hydroxylated (101) face of α-cristobalite SiO2 with 4.9 OH nm⁻² present as single silanols, band of the symmetric C-H stretch of CH3 bonded to Ga (2 modes per cell) at the reacting site after the step O-SiMe3* + GaMe3 → O-GaMe2* + SiMe4 (earlier: SiMe3(NMe2) binds at O-H and loses NMe2 as HNMe2), supercell cross-section 1.6 nm² | rev-vdW-DF2 (remark: such values missed their lab check in r2SCAN+rVV10; the product may have lower forms) | intensity-weighted average harmonic wavenumber: 2950 cm-1